Simulation summary

Crystal & System & Theory & Remark & Result \\
\hline
a-SiO2 surface with OH coverage of 4.1 nm⁻² & etch step (*O)2Si(OH)2 + H2O(g) → (*O)Si(OH)3 + *OH (H2O breaking the Si-O back bond; once the site has reacted with 1 H2O), reacting Si initially has O nearest neighbors at 1.61, 1.63, 1.63 and 1.63 Å and loses its bond to the one at 1.63 Å, 1.45 nm² cell & HSE06-D3(BJ)//r²SCAN+rVV10 with a ωB97M-V cluster correction & r2SCAN+rVV10 missed its lab check on barriers; one patch of a glass that a learned potential made; one site of one small amorphous model; the surface is metastable, as it has a lower form & activation barrier (from the adsorbed state) 1.73 eV; transition-state energy (relative to the separated reactants) 1.01 eV; reverse barrier 1.19 eV \\
H-covered Si(110) & reaction Si2H6(g) + H* → Si2H5* + H2(g) (exchange with a surface group; the molecule's Si atom gives one of its own H atoms to the leaving group, and takes the surface's) at a surface Si atom, 1.25 nm² cell & HSE06-D3(BJ)//r²SCAN+rVV10 & not checked against measurements & activation barrier (from the adsorbed state) 2.13 eV; transition-state energy (relative to the separated reactants) 1.80 eV; reverse barrier (from the adsorbed products) 2.26 eV; overall barrier (largest rise from any state to a later one, desorption included) 2.13 eV \\